gaseous MgPhCl (name: chloro(phenyl)magnesium) was studied in binary-encounter-Bethe (BEB) theory on Hartree-Fock orbitals with an ωB97M-V threshold (remark: not checked against measurements), where its electron-impact ionization rate constant (Maxwellian EEDF, Te = 2 eV) equals 6.8e-16 m³/s, its electron-impact ionization rate constant (Maxwellian EEDF, Te = 3 eV) equals 4.9e-15 m³/s, its electron-impact ionization rate constant (Maxwellian EEDF, Te = 5 eV) equals 2.9e-14 m³/s and its electron-impact ionization rate constant (Maxwellian EEDF, Te = 10 eV) equals 1.4e-13 m³/s. Within LDA, polar orthorhombic (Pca21) ZrO2 with Y on 6.25% of the cation sites and H on 3.12% of the anion sites (stress-free, one quasi-random Zr30Y2O62H2 cell, single domain, axis 1 the long one and 3 along the polarization as counted from fluorite) (remark: not checked against measurements) is found to have a stress-form piezoelectric constant (e33) of -1.68 C/m², a stress-form piezoelectric constant (e31) of -0.97 C/m², a stress-form piezoelectric constant (e32) of -1.63 C/m², a stress-form piezoelectric constant (e15) of -0.12 C/m² and a stress-form piezoelectric constant (e24) of 0.73 C/m². Within optB86b-vdW, AbA AbA-stacked WSSe bilayer with the lower layer ordered Se-W-S and the upper layer S-W-Se, from the bottom (2 GPa pressure applied perpendicular to the layers, first letter is the lowest site, anion sites in capitals) (remark: not checked against measurements; sensitive to the choice of valence shells) is found to have a ΔH relative to AbA BcB of 139.08 meV per unit cell and an interlayer gap Δz between the interfacial atomic planes of 3.408 Å. Ga diffusion via vacancies in cubic HfC (Fm-3m, #225) (substitutional on the Hf site, paired with V_Hf) was studied in RPBE on r2SCAN geometries (remark: the same calculation in r2SCAN missed its lab check; a lower resting form isn't counted; a lower path may be missing), where its activation energy of diffusion at a fixed vacancy concentration equals 2.71 eV. Within transition-state theory with Eckart tunneling on ωB97M-V//ωB97X-D3(BJ), the gas-phase oxidative addition Ru(acac)2(CO) + N2H4 → Ru(acac)2(NH2)2(CO) (acac: acetylacetonate) (remark: this method missed its lab check on rates; spin-contaminated; may be far slower at low pressure; the pair may be trapped as a complex) is found to have a log10 of the high-pressure-limit rate constant (cm³ molecule⁻¹ s⁻¹) at 100 °C of -32.0, a log10 of the high-pressure-limit rate constant (cm³ molecule⁻¹ s⁻¹) at 200 °C of -28.3, a log10 of the high-pressure-limit rate constant (cm³ molecule⁻¹ s⁻¹) at 300 °C of -25.8 and a log10 of the high-pressure-limit rate constant (cm³ molecule⁻¹ s⁻¹) at 400 °C of -24.0. a free-standing (101) slab of polar orthorhombic (Pca21) Hf0.5Zr0.5O2 with 8 cation layers (polar axis c, Hf and Zr in alternate planes, with 1 × (3 O replaced by 2 N) on each face per 37 Å² cell, faces named by its polarization as cut) was studied in HSE06 on r2SCAN+rVV10 geometries (remark: not checked against measurements; the film left that phase as it relaxed, and what it became depends on the search), where its slab excess energy over the bulk crystal and isolated NH3 and H2O at 0 K, divided by the combined area of both faces equals 3.342 J/m2, its E_form referenced to monoclinic P21/c bulk and free molecular NH3 and H2O at 0 K equals 1026.2 meV per cation and its vacuum level step across the film (positive-polarization side minus negative-polarization side) equals 0.07 eV. Within r2SCAN, GaSb (F-43m) (under a constant hydrostatic pressure of 8 GPa, in tension along [111], other stresses relaxed, stress and strain counted from the hydrostatic state) is found to have a d_min(Ga–Sb) at peak stress (neighbor pairs of the unstrained lattice) of 2.61 Å and a maximum Ga–Sb bond length at peak stress (bonds as defined in the unstrained crystal) of 2.87 Å. Within rev-vdW-DF2, the reaction Hf(N(CH3)2)4(NH2)* → Hf(N(CH3)2)4(NH)* + H* on Hf/N-terminated HfN(100) (remark: this method missed its lab check) is found to have an ETS − EIS, with the adsorbed reactant as initial state of 1.20 eV. a Re adatom on Au(100) was studied in PBEsol (remark: the same calculation in r2SCAN+rVV10 missed its lab check on metal adatoms; the adatom is metastable, as it's lower once it enters or rearranges the surface), where its ΔE_ads from the free atom (negative = exothermic) equals -4.319 eV. Within r2SCAN+rVV10, substitutional Ru on the Cu site at the coincidence-site-lattice interface between Al-terminated θ-CuAl2(001) and bilayer graphene (a single solute atom per 1.08 nm², 3:20 in-plane cell ratio, misoriented by 15°, graphene strained 3.5%/-0.4%) (remark: the same calculation in r2SCAN missed its lab check; an idealized interface, with no sites tried inside the graphene) is found to have a ΔW_sep per solute atom (Rice-Wang), solute on the CuAl2 fracture surface, negative for embrittlement of -0.02 eV and a change in work of separation per unit area, solute on the CuAl2 fracture surface of 0.00 J/m2. Within LAK on r2SCAN+rVV10 geometries, 2H-MoSe2 (P63/mmc) substitutionally doped with silicon to 6.7×10²⁰ cm⁻³ (2.08% of the selenium sites) (layered bulk, neutral dopants in a periodic supercell, undoped r2SCAN+rVV10 lattice parameters, without SOC) (remark: not checked against measurements) is found to have a change in energy with doping of the lowest level arising from valence band edge splitting of -0.053 eV, a spectral weight of the lowest VBM-derived level of 89 %, an energy of the second-lowest VBM-derived level in the doped crystal relative to the undoped VBM of 0.872 eV and a SW of the 2nd-lowest VBM sublevel of 9 %. an adatom of Cl on free-standing monolayer WSe2 (2H) under 2% biaxial compression was studied in r2SCAN+rVV10 + SOC (remark: such values missed their lab check), where its (+1/0) thermodynamic transition level above the valence band edge equals -0.61 eV, its (+1/0) thermodynamic transition level below the conduction band edge equals 2.03 eV, its (+1/0) charge transition level relative to the vacuum level equals -5.64 eV, its (0/-1) thermodynamic transition level above the valence band edge equals 0.33 eV, its (0/-1) thermodynamic transition level below the conduction band edge equals 1.09 eV and its (0/-1) charge transition level relative to the vacuum level equals -4.70 eV. An O atom (bonded to 3 In and 1 Zn; 2.92 Å from the defect) at an O vacancy (charge 0; the missing O was bonded to 4 Zn; nearest metals Zn at 1.2 Å, Zn at 1.5 Å, Zn at 2.6 Å, Zn at 3.0 Å and Zn at 3.0 Å) in a-InZnO (In:Zn = 1:3) was studied in r2SCAN (remark: such values missed their lab check; a learned potential made the glass; it may ionize in a larger cell; includes a lasting rearrangement of the glass), where its ¹⁷O quadrupolar coupling constant C_Q equals 3.23 MHz and its asymmetry ηQ of the quadrupole coupling tensor equals 0.24. AlF3* → AlF2* + F* on Al/Ru-terminated RuAl(110) was studied in rev-vdW-DF2, where its transition-state Al–F bond length for the bond being broken equals 2.46 Å, its ν_imag of the transition state (magnitude, slab frozen) equals 125 cm⁻¹, its total net Bader charge of the adsorbed species in the TS geometry equals -0.57 e and its ZPE difference between transition state and initial state equals -0.03 eV. A Xe atom (bonded to 2 F) of intact adsorbed XeF2 on clean monoclinic HfO2(-111) surface (surface coverage 0.76 nm⁻²) was studied in r2SCAN+rVV10 (remark: at best metastable, as a reacted form is lower), where its shortest Xe–F bond equals 1.96 Å, its maximum Xe–F bond length equals 2.10 Å and its Δz above the uppermost heavy atom of the adsorbate-free surface equals 2.1 Å. Mg(i) in zinc blende BN (charge state q = 0) was studied in PBEsol (partly with r2SCAN force constants) + T-matrix (remark: not checked against measurements; from a small supercell, whose images affect the defect strongly), where its lowest phonon scattering resonance frequency (sharp or broad) from phase-shift analysis equals 7.0 THz. Mn on Si's site in zinc-blende SiGe (F-43m) (an ordered alloy, charge +1, spin 1, about Td symmetry, nucleus: Ge with 3 Si at 2.39 Å and 1 Mn at 2.51 Å, 2.51 Å from the atom with the most spin, mean of 4 alike) was studied in DD-PBE0 on HSE06 geometries (remark: may be spin-contaminated; the isotropic part lacks core polarization), where its isotropic component of the germanium-73 hyperfine tensor equals 14.0 MHz and its ⁷³Ge axial hyperfine parameter b (defined by A∥ = a + 2b) equals 4.57 MHz. the gas-phase protolysis Sn(CH3)4 + N2H4 → Sn(NH2NH)(CH3)3 + CH4 was studied in transition-state theory with Eckart tunneling on ωB97M-V//ωB97X-D3(BJ) (remark: this method missed its lab check on rates), where its log10 of the per-collision reaction probability at 100 °C in the high-pressure limit equals -27.4, its log10 of the per-collision reaction probability at 200 °C in the high-pressure limit equals -22.5, its log10 of the per-collision reaction probability at 300 °C in the high-pressure limit equals -19.3 and its log10 of the per-collision reaction probability at 400 °C in the high-pressure limit equals -17.0. SnS-type Janus monolayer Sn2SSe having Sn–S atoms on the top face and Sn–Se atoms on the bottom face (polar initial guess, then relaxed) was studied in LDA (remark: not checked against measurements), where its cation effective charge over the full polar displacement equals 5.1 e. MeCp adsorbed on Al-terminated D023-ZrAl3(110) was studied in rev-vdW-DF2 (remark: this method missed its lab check), where its E_form using CH4 gas and H2 gas as references equals 5.29 eV. Within rev-vdW-DF2, Nb_1 on monolayer MoSe2 (remark: the same calculation in r2SCAN+rVV10 missed its lab check on barriers; a closer site of lower spin may have been missed) is found to have an activation energy for adatom hopping along the easiest direction of 0.657 eV. Within r2SCAN, Y(Al)-N(i) in wurtzite AlN (charge +3, atom: Al with 6 N at 1.82 to 2.33 Å and 1 Al at 2.63 Å, 2.3 Å from the defect) is found to have a QTAIM atomic charge of Al in the ground state of 2.41 e and a change in Al Bader charge relative to the perfect crystal of 0.01 e. the aqueous cleavage of the Hf-N bond of HfF3-NH2 (a cluster model of the oxidised surface of a nitride of Hf) by HCl (3 further explicit waters, etchant at 1 mol/L, its parts already together, a path on which the metal first binds the new group) was studied in PBE0-D3(BJ)/SMD//B3LYP-D4 (remark: this method missed its lab check; the change with temperature is unreliable; the metal has fewer neighbors than in many solids, so may react far more easily than its film; the metal may hold too few waters; ωB97M-V's barriers on metals are below measured ones), where its common logarithm of the transition-state theory (TST) rate per bond per second with 1 molar pre-associated etchant at 80 °C equals 5.3. Within r2SCAN, Cl diffusion along the Σ19 (116)[1-10] symmetric tilt grain boundary in bcc Mo (remark: this method missed its lab check) is found to have an Em of the Cl interstitial/interstitialcy along [1-10] of 1.26 eV and an Em of the Cl interstitial/interstitialcy along [33-1] of 3.27 eV. Within PBEsol on HSE06 geometries, Tc(Ti) in antiferrodistortive SrTiO3 (charge -1, spin 1, about C2h symmetry, nucleus: Tc with 6 O at 1.98 to 2.02 Å, part of the defect and with the most spin) (remark: some of the distortion may be the host's own) is found to have a N↑ − N↓ in the atom's Voronoi cell of 1.368 electrons. Within HISS, a single In vacancy near where Al2O3 meets the As-terminated (001) face of In0.5Ga0.5As (In0.5Ga0.5As side of interface 2, 8.4 Å in, lower (001) face of In0.5Ga0.5As with As termination against Al2O3, 4 As first neighbours) (remark: one site in one model; a broken-symmetry spin state; the same calculation in HSE06 missed its lab check) is found to have a spacing of the (q/q−1) and (q+1/q) charge transition levels, U_eff = ε(q/q−1) − ε(q+1/q), at q = -2 of 0.26 eV. Within r2SCAN, interstitial O near the interface of amorphous HfO2 on amorphous Al2O3 (5.8 Å into the amorphous HfO2 from interface 1, bonded to 3 Hf + 1 O at charge +2, bonded to 4 Hf at charge -2) (remark: one site in one model; shallow levels aren't counted; includes a wider rearrangement of the stack; the defect moves or rebonds away from this site; its depth differs with its charge) is found to have a most stable defect charge state with the Fermi energy at the amorphous HfO2 valence-band edge of 2 e and a stable charge state with the Fermi level at the conduction band minimum of a-HfO2 of -2 e. H in place of one Ti atom 2.2 Å below the TiN(100) surface (H sits at the side of the vacancy, whose formation is included) was studied in rev-vdW-DF2 (remark: this method missed its lab check on pure metals), where its substitutional formation energy of H on the Ti site relative to ½ H2(g) and bulk Ti equals 3.44 eV. gaseous Nb2(OiPr)8(OMe)2 in the saturated vapor over solid Nb2(OiPr)8(OMe)2 (molecular crystal, space group P-1, 1 formula unit per primitive cell, hypothetical packing copied from the Ta analogue) was studied in rev-vdW-DF2 (remark: this method missed its lab check on differences between like compounds; melting and decomposition are ignored; this method overstates metal-organics' vapor pressures, on average over tenfold; a very soft mode may overstate the entropy and pressure; this functional's sublimation energies depend on the pseudopotentials), where its gas-phase mole fraction at the 1 Torr saturation temperature equals 0.0018. perovskite-type CaTiO3 in which cerium replaces 1 of the titanium atoms in 8 formula units (stress-free P1 structure) was studied in r2SCAN+rVV10 (remark: not checked against measurements), where its normalised weight w_O at the valence band edge equals 0.88, its normalised weight w_Ce at the valence band edge equals 0.07 and its relative contribution of Ce orbitals to the CB edge equals 0.98. Within r2SCAN on HSE06 geometries, Zn(Al)-H(i) in corundum (Al2O3) (charge +1, spin 1/2, about C1 symmetry, nucleus: Al with 6 O at 1.83 to 2.11 Å, 1.98 Å from the atom with the most spin) (remark: the isotropic part lacks core polarization) is found to have an isotropic component of the aluminum-27 hyperfine interaction of -11.5 MHz and a ²⁷Al anisotropic hyperfine constant b (A∥ = a + 2b) of 0.64 MHz. Al(Me-amd)(CH3)2 adsorbed on Ni(111) (Me-amd: N,N'-dimethylacetamidinate) was studied in r2SCAN+rVV10//rev-vdW-DF2 (remark: the same calculation in rev-vdW-DF2 missed its lab check on binding energies), where its adsorption free energy in the harmonic approximation at 300 °C and 10 Pa equals -0.13 eV and its adsorption free energy in the harmonic approximation at 400 °C and 10 Pa equals 0.20 eV.